Calculated properties

Crystal & Space group & Case & Theory & Remark & Result \\
\hline
Ge & No. 227 & under a constant hydrostatic pressure of 8 GPa, in shear on (111) along [11-2], other stresses relaxed, stress and strain counted from the hydrostatic state & r2SCAN meta-GGA & - & ΔH$_{strain}$ at 21% shear strain 103.8 meV atom⁻¹; ΔH$_{strain}$ at 24.5% shear strain 130.7 meV atom⁻¹; ΔH$_{strain}$ at 28% shear strain 157.4 meV atom⁻¹ \\
GaN & P63mc & wurtzite structure, under a constant hydrostatic pressure of 8 GPa, in shear on (0001) along [1-100], other stresses relaxed, stress and strain counted from the hydrostatic state & r2SCAN meta-GGA & - & ΔH$_{strain}$ at 1.4% shear strain 0.7 meV atom⁻¹; ΔH$_{strain}$ at 3.5% shear strain 4.0 meV atom⁻¹; ΔH$_{strain}$ at 7% shear strain 16.1 meV atom⁻¹; ΔH$_{strain}$ at 10.5% shear strain 36.0 meV atom⁻¹; ΔH$_{strain}$ at 14% shear strain 63.1 meV atom⁻¹; ΔH$_{strain}$ at 17.5% shear strain 96.8 meV atom⁻¹ \\
NTi & No. 225 & under a constant hydrostatic tension of 2 GPa, in tension along [111], other stresses relaxed, stress and strain counted from the hydrostatic state & r2SCAN meta-GGA & past the first instability in r2SCAN & ΔH at tensile strain ε = 45% 1829.5 meV atom⁻¹; ΔH at tensile strain ε = 47.5% 1977.9 meV atom⁻¹ \\
Ir & No. 225 & under a constant hydrostatic tension of 2 GPa, in shear on (111) along [11-2], other stresses relaxed, stress and strain counted from the hydrostatic state & r2SCAN meta-GGA & past the first instability in r2SCAN & ΔH$_{strain}$ at 12.2% shear strain 120.5 meV atom⁻¹; ΔH$_{strain}$ at 14% shear strain 150.6 meV atom⁻¹; ΔH$_{strain}$ at 15% shear strain 167.7 meV atom⁻¹; ΔH$_{strain}$ at 17.5% shear strain 211.0 meV atom⁻¹ \\